wolframite-type gallium tantalate | DFT-r2SCAN | formation energy: -2.69 eV/atom
Ca4HfN4 (P-1), element: N, site: N4 | the Bethe-Salpeter equation for an X-ray absorption spectrum (on r2SCAN's bands) (remark: at one of N's 4 sites) | cross-section at the first peak of the N K edge by the Bethe-Salpeter equation: 2.18 Mb
CuBe2GaSe4 (I-4), element: Be, site: Be2 | BSE on r2SCAN | depth of the Be K edge's first peak under the conduction band by the Bethe-Salpeter equation: -0.3 eV | linear dichroism of the Be K edge: 6.10 Mb
inverse spinel magnesium gallate (Imma) | r2SCAN+U | magnetic moment: 0.00 μB/atom
barium metaniobate (Pmma) | a fit to the RPA's screening (on r2SCAN's bands) | inverse range of the screening: 1.35 Å⁻¹
InI2 (Pnna) | a calculation of effective masses (r2SCAN on HSE06's structure, without spin-orbit coupling) | density-of-states mass of the electrons: 0.63 mₑ | density-of-states mass of the holes: 6.99 mₑ | mean hole mass: 5.09 mₑ | electrons' least distance to the next band, among the states near their edge: 0.06 eV | electron mass in the lightest direction: 0.54 mₑ | electron mass in the heaviest direction: 0.75 mₑ
ordered Mg0.75Zn0.25Se (P-43m), start: r²SCAN | G0W0 from r2SCAN | least direct gap by G0W0 from r2SCAN: 4.00 eV | excess of the least direct gap over the band gap by G0W0 from r2SCAN: 0.00 eV
MgIn2SnAs4 (I-42m) | r2SCAN+rVV10 | density: 5.03 g/cm³ | energy above competing phases: 0 meV/atom | cohesive energy: 3.23 eV/atom
BaFeTeO6 (C2), temperature: 300 | DFT-HSE06 (remark: without scattering by spins) | lattice thermal conductivity in its best direction at 300 K by the Boltzmann equation in HSE06: 6.25 W/(m K) | mean lattice thermal conductivity with one isotope of each element at 300 K by the Boltzmann equation in HSE06: 5.23 W/(m K) | lattice thermal conductivity along a at 300 K by the Boltzmann equation in HSE06: 6.25 W/(m K) | lattice thermal conductivity along b at 300 K by the Boltzmann equation in HSE06: 5.80 W/(m K) | lattice thermal conductivity along c at 300 K by the Boltzmann equation in HSE06: 3.52 W/(m K)
Hf3ZrO (Cm) | anisotropic Eliashberg theory in r2SCAN | superconducting temperature by anisotropic Eliashberg theory in r2SCAN: 0.7 K
Hf(CN2)2 (Pbcn) | r2SCAN+rVV10 | volume: 15.0 Å³/atom
Nb3B2(110) surface (P4/mbm) | DFT-r2SCAN | surface energy: 3.46 J/m2